First-principles data

Compound; Space group; Case; Theory; Calculated band gap [eV]
Ta2Pb; I4/mmm; -; HSE; 0.00
scandium oxyiodide; Pmmn, no. 59; -; r2SCAN+rVV10; 2.33
LiSe8; Cm, no. 8; -; r²SCAN; 0.00
C6H10O3; P3_2, no. 145; at a pressure of 2 GPa; DD-r2SCANH; 8.61